Simulation summary

r²SCAN run on Au7AgCoSn3 (space group Imm2, #44) finished: mass per unit volume = 14.24 g cm⁻³, mean distance to the closest neighbouring atom = 2.903 Å, length of lattice vector a = 4.223 Å, unit-cell edge length b = 4.281 Å, lattice parameter c = 24.53 Å, average Co-site bond length (12 nearest neighbors) = 2.919 Å
r²SCAN run on Hf3Ta3GeSi2 (space group P-62m, #189) finished: mass per unit volume = 12.56 g cm⁻³, mean distance to the closest neighbouring atom = 2.687 Å, length of lattice vector a = 7.037 Å, lattice parameter c = 3.720 Å, average Ta-site bond length (12 nearest neighbors) = 2.940 Å
HSE06 run on Cu2LaYS4 (space group I-4m2, #119) finished: mass per unit volume = 4.836 g cm⁻³, mean distance to the closest neighbouring atom = 2.603 Å, length of lattice vector a = 5.584 Å, lattice parameter c = 10.64 Å, average Cu-site bond length (6 nearest neighbors) = 2.716 Å
r²SCAN run on Al3Ga4P6As (space group R3m, #160) finished: mass per unit volume = 3.561 g cm⁻³, mean distance to the closest neighbouring atom = 2.369 Å, length of lattice vector a = 3.882 Å, lattice parameter c = 66.55 Å, average Al-site bond length (4 nearest neighbors) = 2.371 Å
PBEsol run on NdAlSi2 (space group P-3m1, #164) finished: mass per unit volume = 4.728 g cm⁻³, mean distance to the closest neighbouring atom = 2.577 Å, length of lattice vector a = 4.093 Å, lattice parameter c = 11.01 Å, average Nd-site bond length (12 nearest neighbors) = 3.175 Å
r²SCAN run on Ca3Hg2As4 (space group C2/m, #12) finished: mass per unit volume = 6.299 g cm⁻³, mean distance to the closest neighbouring atom = 2.762 Å, length of lattice vector a = 15.77 Å, unit-cell edge length b = 4.392 Å, lattice parameter c = 6.786 Å, conventional unit cell angle β = 112.9 degrees
r²SCAN run on Be2Ge (space group Fm-3m) finished: mass per unit volume = 3.909 g cm⁻³, mean distance to the closest neighbouring atom = 2.321 Å, length of lattice vector a = 5.360 Å, average Be-site bond length (4 nearest neighbors) = 2.321 Å
r²SCAN run on TaNbWMo (space group Cmmm, #65) finished: mass per unit volume = 13.71 g cm⁻³, mean distance to the closest neighbouring atom = 2.789 Å [experiment: TaNbWMo (bcc, Im-3m): density 13.75 g/cm³ (as-cast, near-equiatomic)]
r²SCAN run on AgI3 (space group R-3m, #166) finished: mass per unit volume = 5.103 g cm⁻³, mean distance to the closest neighbouring atom = 2.966 Å, length of lattice vector a = 4.512 Å, lattice parameter c = 27.05 Å, I-site bond distance averaged over the first neighbor shell = 3.001 Å
HSE06+D3 run on carbon diselenide (CSe2) (space group P42/mnm, #136) finished: mass per unit volume = 2.638 g cm⁻³, mean distance to the closest neighbouring atom = 1.686 Å, length of lattice vector a = 5.795 Å, lattice parameter c = 6.373 Å, Se-site bond distance averaged over the first neighbor shell = 1.686 Å
r²SCAN run on La3Pt7Pd2 (space group R-3m, #166) finished: mass per unit volume = 14.31 g cm⁻³, mean distance to the closest neighbouring atom = 2.816 Å, length of lattice vector a = 5.448 Å, Pt-site bond distance averaged over the first neighbor shell = 2.737 Å
PBEsol run on RbNa2Bi (space group Cmcm, #63) finished: mass per unit volume = 3.526 g cm⁻³, mean distance to the closest neighbouring atom = 3.326 Å, length of lattice vector a = 5.404 Å, unit-cell edge length b = 13.13 Å, lattice parameter c = 9.036 Å, minimum Bi–neighbor distance d_min = 3.206 Å